Compound	Space group	Case	Functional	Computed VBM–CBM gap [eV]
monoclinic Al2 As3 Ga4 P3	Cm	under uniaxial strain of +2% in the [010] direction	HSE06@PBE	1.53